- tetragonal CaB2C2 (space group I4/mcm): an NMR calculation (GIPAW in r2SCAN-L) span of ¹³C's shielding 204.9 ppm